DFT results

diamond cubic Si, N$_{\mathrm{Si}}$-Sn$_{\mathrm{Si}}$ complex, charge -1, Cs but nearly C3v symmetry, local vibrational mode: the highest of 2 | PBEsol at r²SCAN's lattice | harmonic wavenumber (64-site cell, one k-point): 664 cm-1
amorphous Ga-Zn oxide (Ga:Zn = 1:1), O atom (bonded to 1 Ga and 2 Zn; 1.73 Å from the defect) at interstitial H (charge +1; as a hydroxyl; nearest metals Ga at 2.4 Å, Ga at 2.6 Å, Zn at 2.6 Å, Zn at 2.6 Å and Zn at 2.6 Å) | HSE06 on r²SCAN geometries (remark: such values missed their lab check; a learned potential made the glass; includes a lasting rearrangement of the glass) | quadrupole coupling C_Q of ¹⁷O: 4.08 MHz
TiAl in P4/mmm, slip by 1/6[11-2] on (111), under 2% compressive biaxial strain in the plane | RPBE on r²SCAN geometries (remark: not checked against measurements) | unstable stacking fault energy (relaxed only along the normal): 294 mJ/m² | fault energy after the whole slip (relaxed only along the normal): 191 mJ/m²
α-cristobalite SiO2(101) with 4.9 single silanols per nm², N atom (in C12H30HfN3; bonded to 2 C and Hf; one of 3 alike) of the adsorbed product of the step O-H* + Hf(NEt2)4 → O-Hf(NEt2)3* + HNEt2, coverage 0.61 per nm² | r²SCAN ΔSCF on r²SCAN+rVV10 geometries (remark: not checked against measurements; the product may have lower forms) | core-level N 1s binding-energy shift (relative to N bonded to 2 C and Hf in gaseous Hf(NEt2)4): 0.29 eV | initial-state part of the N 1s shift (relative to N bonded to 2 C and Hf in gaseous Hf(NEt2)4): 0.74 eV | final-state (screening) part of the N 1s shift (relative to N bonded to 2 C and Hf in gaseous Hf(NEt2)4): -0.45 eV
an adatom of Te on free-standing monolayer GaTe | rev-vdW-DF2 (remark: not checked against measurements) | binding energy of the free neutral atom to the sheet (positive if bound): 1.32 eV
[In(C$_{6}$H$_{4}$O$_{2}$)$_{2}$(H$_{2}$O)$_{2}$]⁻ anion in water, octahedral, singlet, ligand bound by 4 phenolic O; ligand, in any protonation state: catecholate | ωB97M-V/SMD//B3LYP-D4 with no outer waters | Wiberg bond order from In to the ligand's phenolic O: 0.43 | Wiberg bond order from In to water: 0.22
SiMe3(OMe) adsorbed on amorphous HfO2 with 6.7 OH per nm², adsorbed as the whole molecule, 0.84 per square nanometre | RPA@PBEsol//r²SCAN+rVV10 (remark: not checked against measurements; one small patch, and a learned potential made the glass) | adsorption energy (negative if bound): -1.00 eV
AlRu in Pm$\bar{3}$m, cubic, freestanding 2.95 nm (110) film, 14 monolayers | r2SCAN meta-GGA (remark: magnetic here, unlike the bulk, perhaps spuriously) | relaxed interlayer spacing (layers 1 and 2 from the top): 2.092 Å | relaxed interlayer spacing (layers 2 and 3 from the top): 2.100 Å | relaxed interlayer spacing (layers 3 and 4 from the top): 2.110 Å
molybdenite (MoS$_{2}$) in P6$_{3}$/mmc, hexagonal, Hf$_{\mathrm{Mo}}$ | r²SCAN+rVV10 | Bader charge of the Hf atom (defect charge 0): 1.95 e | Bader charge of the Hf atom (defect charge -1): 1.93 e | Bader charge of the Hf atom (defect charge -2): 1.90 e
an O vacancy near the interface of amorphous Al2O3 on amorphous InGa3Zn2O8, 2.6 Å into the amorphous InGa3Zn2O8 from interface 1, at a site bonded to 1 Ga + 2 Zn | r2SCAN meta-GGA (remark: one site in one model; includes a wider rearrangement of the stack; not converged with the cell's size; a lower structure may be missing; the same calculation in HSE06 missed its lab check) | effective correlation energy U (charge +1): -1.07 eV
In-Ga-Zn oxide (amorphous, 2:2:1 metal atomic ratio), In atom (bonded to 4 O; 2.84 Å from the defect) at interstitial H (charge +1; as a hydroxyl; nearest metals Ga at 2.5 Å, Zn at 2.6 Å, In at 2.8 Å, In at 2.8 Å and In at 3.0 Å) | LAK on r²SCAN geometries (remark: such values missed their lab check, which had only other elements; a learned potential made the glass) | quadrupole coupling C_Q of ¹¹⁵In: 218 MHz
wet-chemical scission of the zirconium silicate model compound Zr(OH)$_{3}$–OSi(OH)$_{3}$ at its Zr–O linkage by HF combined with H$_{3}$O⁺ in aqueous medium, 3 extra explicit H2O, [preassociated etchant] = 1 M, via initial coordination of the entering group to the metal | LC-ωPBE-D3(BJ)/SMD//B3LYP-D4 (remark: this method missed its lab check; the metal has fewer neighbors than in many solids, so may react far more easily than its film; the metal may hold too few waters; ωB97M-V's barriers on metals are below measured ones; forms with a further bridge, which can be much lower, were left out) | Gibbs energy barrier at 25 °C (largest rise from the reactants or any minimum reached first): 62.9 kJ/mol | log10 of the Eyring rate per bond in s⁻¹ (25 °C, 1 mol/L of preassociated etchant): 1.8
clean Co(0001) vs. amorphous SiO$_{2}$ with 4.1 OH/nm², initial uptake of pentakis(dimethylamido)tantalum with no inhibitor, precursor pressure of 10 Pa | transition-state theory on rev-vdW-DF2//r²SCAN+rVV10 (no better than guessing on published processes) (remark: this method missed its lab check on sticking probabilities; first steps on ideal surfaces, not a film's selectivity; one patch of a glass that a learned potential made; the slab has a lower form; this approach missed its lab check on selectivity; uptake on Co(0001) may be too high) | log10 of the uptake rate on Co(0001) over that on SiO2 (150 °C): 0.0 | log10 of the uptake rate on Co(0001) over that on SiO2 (250 °C): 0.0 | log10 of the uptake rate on Co(0001) over that on SiO2 (350 °C): -0.1
SiBrN(CH$_{3}$)$_{2}$* → N(CH$_{3}$)$_{2}$* + SiBr* on Si-terminated tetragonal WSi$_{2}$(112) | RPBE//rev-vdW-DF2 (remark: not checked against measurements) | reaction energy (each species adsorbed separately): -0.34 eV
gaseous Mo(CNMe), name: (methyl isocyanide)molybdenum | r²SCAN-D4//ωB97X-D3(BJ) (remark: a ground state's spin is unsure) | vertical ionization energy: 6.54 eV
amorphous ternary oxide containing indium and gallium in a mole ratio of 1 to 1, 36 In atoms, no defects, quench #3 | HSE06 on r²SCAN geometries (remark: such values missed their lab check, which had only other elements; a learned potential made the glass) | mean size of the quadrupole coupling C_Q of ¹¹⁵In (over all): 223 MHz | mean size of the quadrupole coupling C_Q of ¹¹⁵In (over the 15 bonded to 5 O): 273 MHz | mean size of the quadrupole coupling C_Q of ¹¹⁵In (over the 21 bonded to 6 O): 188 MHz
lutetium-doped tetragonal HfO$_{2}$ (space group P42/nmc) with Lu on 18.8% of its cation sites and compensating vacancies on 4.69% of its O sites, fully relaxed, single Hf$_{26}$Lu$_{6}$O$_{61}$ SQS | r2SCAN meta-GGA (remark: the same calculation in r2SCAN+rVV10 missed its lab check; the polar phase is strongly distorted; a more distorted form of the stress-free polar phase is lower; the tetragonal cell is distorted, and is tetragonal only on average; nearer to cubic than to tetragonal) | energy relative to the polar Pca21 phase: -29.7 meV per formula unit
individual fluorine atom on otherwise adsorbate-free NiSi(010) (Pnma indexing, smallest lattice constant b) | rev-vdW-DF2 (remark: not checked against measurements; probably depends on the cell's size; the thin slab distorts; the surface is metastable, as it has a lower form) | adsorption energy from the free atom (negative if bound): -5.548 eV
TiN(111) with a monolayer of O occupying the next N sites and an H:O ratio of 1:3 in that layer, versus amorphous SiO$_{2}$ with 4.1 OH per nm², initial uptake of MoCl5 after the inhibitor trimethoxy(propyl)silane (100 Pa; a full layer wherever it stays), precursor pressure of 10 Pa | transition-state theory on rev-vdW-DF2//r²SCAN+rVV10 (no better than guessing on published processes) (remark: this method missed its lab check on sticking probabilities; first steps on ideal surfaces, not a film's selectivity; one patch of a glass that a learned potential made; the slab has a lower form; this approach missed its lab check on selectivity; uptake on SiO2 may be too low; uptake on oxidised TiN is rough) | log10 of the uptake rate on oxidised TiN over that on SiO2 (250 °C): 2.0 | log10 of the uptake rate on oxidised TiN over that on SiO2 (400 °C): 2.5 | log10 of the uptake rate on oxidised TiN over that on SiO2 (550 °C): 2.8
adlayer of dmpd on Ru(10-15), 1.35 nm² cell, dmpd: 2,4-dimethylpentadienyl | optB88-vdW//rev-vdW-DF2 (remark: not checked against measurements) | mean formation energy per adsorbate (0.7 per nm², against CH4(g) and H2(g)): 3.18 eV | mean formation energy per adsorbate (1.5 per nm², against CH4(g) and H2(g)): 3.38 eV | mean formation energy per adsorbate (2.2 per nm², against CH4(g) and H2(g)): 4.29 eV | mean formation energy per adsorbate (3.0 per nm², against CH4(g) and H2(g)): 4.82 eV
amorphous Ga$_{2}$O$_{3}$ (a-Ga$_{2}$O$_{3}$), Ga atom (bonded to 4 O; to 5 O without the defect; 3.52 Å from the defect) at an O vacancy (charge 0; the missing O was bonded to 2 Ga; nearest metals Ga at 1.3 Å, Ga at 1.6 Å, Ga at 3.0 Å, Ga at 3.5 Å and Ga at 3.7 Å) | r2SCAN meta-GGA (remark: not checked against measurements; a learned potential made the glass; includes a lasting rearrangement of the glass; with the core hole its sign may differ) | initial-state Ga 1s binding-energy shift (relative to its element's mean in the defect-free film): -0.26 eV | initial-state Ga 1s binding-energy shift (relative to the same atom without the defect): -0.26 eV
α-Al$_{2}$O$_{3}$, O$_{\mathrm{i}}$, most favourable atomic arrangement for each defect charge | DD-r²SCAN (remark: not checked against measurements) | transition level above valence band (+1/0): 2.14 eV | pressure coefficient of the transition level's height above the valence band (+1/0): -14 meV/GPa | pressure coefficient of the transition level's depth below the conduction band (+1/0): 64 meV/GPa
gas-phase reaction ZrEt4 + NH3 → ZrEt3(NH2) + C2H6 | CCSD(T)//PBE0-D3(BJ) (remark: not checked against measurements) | reaction enthalpy at 298 K: -123.1 kJ/mol
α-AlF3 in R-3c, Cu on Al's site, in the growth that favours it most, with chemical potentials relative to the elements of -3.33 eV for Cu and -12.17 eV for Al | r²SCAN with HSE06 band edges (remark: an unsure finite-size correction; not checked against measurements) | formation energy with Fermi level at valence band top (charge -2): 14.28 eV
Ta$_{30}$Si$_{45}$N$_{25}$ (amorphous), melt-quench model | r²SCAN on PBEsol geometries (remark: a learned potential made the glass) | density of states at the Fermi level: 0.31 states/(eV atom)
polar orthorhombic (Pca21) HfO2 with Al on 12.5% of the cation sites, Ti on 6.25% of the cation sites and compensating vacancies on 3.12% of the O sites, stress-free, one quasi-random Hf26Al4Ti2O62 cell, uniform polarization reversal through the tetragonal structure | HSE06 on r²SCAN+rVV10 geometries (remark: the polar phase is strongly distorted; includes an atom's hop to another site; the tetragonal structure is distorted) | calculated band gap (at the transition state): 4.61 eV
decomposition of adsorbed CHCHO to adsorbed HCO and adsorbed CH on the Ir(111) surface | r²SCAN+rVV10//rev-vdW-DF2 (remark: the same calculation in rev-vdW-DF2 missed its lab check) | activation barrier from the adsorbed reactant: 0.59 eV
intermediate in the aqueous cleavage of the Si-C bond of Si(OH)3-CH(SiH3)2 (a cluster model of SiC or SiCO) by HF, 3 further explicit waters, etchant at 1 mol/L, associative path; at this point: adduct | B3LYP-D4/C-PCM | Si-C distance (bond to the leaving group): 1.892 Å | Si-F distance (new bond): 1.778 Å | angle between the new bond and the bond to the leaving group: 91 degrees
second transition state in the aqueous cleavage of the Si-N bond of Si(NHSiH3)(OSiH3)(OH)-NHSiH3 (a cluster model of silicon oxynitride) by HF2⁻, 3 further explicit waters, etchant at 1 mol/L, associative path; at this point: 2 H transfers | ωB97M-V/SMD//B3LYP-D4 | Si-N Wiberg bond order (bond to the leaving group): 0.76 | intrinsic atomic orbital charge on the central Si: 1.82 e | intrinsic atomic orbital charge on the leaving N: -1.18 e
Pt in Fm$\bar{3}$m, cubic, sheared along [11$\bar{2}$] on (111), cell otherwise free to relax | r2SCAN meta-GGA (remark: a lower, probably false magnetic state was set aside; run without spin, though a magnetic state lies lower at the highest stress) | distance between the Pt-Pt neighbours that the load stretches most (at 5.2% shear strain): 2.871 Å | distance between the Pt-Pt neighbours that the load stretches most (at 7% shear strain): 2.903 Å | distance between the Pt-Pt neighbours that the load stretches most (at 10.5% shear strain): 2.964 Å
the gas-phase abstraction In(CH3)3 + OH → In(CH2)(CH3)2 + H2O | PW6B95-D3(BJ)//ωB97X-D3(BJ) (remark: the same calculation in ωB97M-V missed its lab check on activation energies) | activation enthalpy at 298 K (from separated reactants, doublet path): -53.3 kJ/mol
unsupported 3-cation-layer (111) slab cleaved from ferroelectric o-Hf$_{0.5}$Zr$_{0.5}$O$_{2}$ (Pca21), c-axis polarization, alternating hafnium and zirconium planes, uptake of 4 H$_{2}$O per face, negative face gaining 1 H⁺ from the positive face, both per 45 Å² cell | PBEsol on r²SCAN+rVV10 geometries (remark: not checked against measurements; some molecules are loosely bound and turn easily; sensitive to the arrangement of H) | vacuum level at the polarization's positive face minus that at its negative face: 0.80 eV